Simulation summary

CaMgTe<sub>2</sub> (R-3m, no. 166) (-1.2% biaxial strain in the (0001) plane) was studied in hybrid DFT (HSE06), where its calculated electronic band gap equals 2.4 eV.